Simulation summary

Q: What does mTASK give for Sb<sub>4</sub>S<sub>2</sub>Se<sub>3</sub>Te (Pm) (remark: doubtful)?
A: The refractive index at 193 nm is 0.740.

Q: What does MN12-SX give for inverse perovskite Sr<sub>3</sub>GeO (Pnma)?
A: The refractive index at 193 nm is 1.221 and the extinction coefficient at 193 nm is 1.288.

Q: What does DFT-r2SCAN give for Pd4Cu2InGa (I4/mmm) (remark: doubtful: two programs disagree under PBEsol)?
A: The refractive index at 193 nm is 1.440.

Q: What does DD-r²SCANH give for ordered Ga<sub>0.8</sub>Al<sub>0.2</sub>P (I-4m2) (under 3 GPa pressure) (remark: doubtful)?
A: The refractive index at 193 nm is 2.126.

Task: estimate the DFT-r2SCAN result for TaCoSi (P-42m) (remark: doubtful).
Answer: refractive index at 193 nm 1.644

Task: estimate the DFT-PBEsol result for Mg<sub>4</sub>TaAg<sub>5</sub> (P4/mmm) (remark: doubtful: two programs disagree under PBEsol).
Answer: refractive index at 193 nm 0.998

Task: estimate the DFT-PBEsol result for CuYS<sub>2</sub> (P-4m2).
Answer: refractive index at 193 nm 2.007, extinction coefficient at 193 nm 1.729 and long-wavelength refractive index (mean over directions) 2.766

Q: What does DFT-r2SCAN give for Mg<sub>6</sub>Rh<sub>2</sub>Pt (P-3m1) (remark: doubtful: two programs disagree under PBEsol)?
A: The refractive index at 193 nm is 0.977.

Q: What does r²SCAN-L give for Sr<sub>2</sub>Pt<sub>4</sub>Si<sub>3</sub> (I-4m2)?
A: The refractive index at 193 nm is 1.428 and the extinction coefficient at 193 nm is 1.497.

Task: estimate the DFT-r2SCAN result for Ba<sub>2</sub>GeS<sub>3</sub> (C2/c) (remark: doubtful).
Answer: refractive index at 193 nm 1.843

Task: estimate the DFT-r2SCAN result for manganese orthotellurate (R-3).
Answer: refractive index at 193 nm 2.457 and extinction coefficient at 193 nm 0.726

Task: estimate the DFT-PBEsol result for Pd<sub>2</sub>AuSn (Pmmm) (remark: doubtful: two programs disagree under PBEsol).
Answer: refractive index at 193 nm 1.564

Task: estimate the DFT-r2SCAN result for In<sub>6</sub>PSb<sub>5</sub> (Pmmm).
Answer: refractive index at 193 nm 0.394